We ran LDA on CrLi2O3 in #12 (remark: not the ground state) and found that its magnetic moment per atom is 0.00 μB per atom.
When Cs2Pt3S2Se2 in #42 (-2% (001) biaxial strain) is calculated with GGA-PBE, the atomic volume is 30.0 Å3/atom.
When Si5Sn in #11 (-2% (001) biaxial strain) is calculated with r²SCAN, the strain energy is 10.55 meV/atom and the average in-plane normal stress (+ tensile, − compressive) is -3.883 GPa.
We ran GGA-PBEsol on K2CoNiF6 in P4/mmm (+0.5% biaxial strain in the (001) plane) (remark: doubtful: the run may have ended in a false, metastable or unconverged electronic or spin state) and found that its relative change in the (001) interplanar spacing is -0.119 %.